Calculated properties

- Si (Fd-3m) with Mg on 0.781% of the Si sites (3.9×10²⁰ cm⁻³), periodic array of neutral dopants, at the undoped r2SCAN lattice, no spin-orbit coupling: LAK on r2SCAN geometries (remark: not checked against measurements; its carriers are neither clearly free nor bound; the valence band edge is ill-defined) shift on doping of the lowest level into which the valence band edge splits (majority spin) -0.277 eV, spectral weight of the lowest level into which the valence band edge splits (majority spin) 33 %, shift on doping of the second-lowest level into which the valence band edge splits (majority spin) 0.182 eV, spectral weight of the second-lowest level into which the valence band edge splits (majority spin) 66 %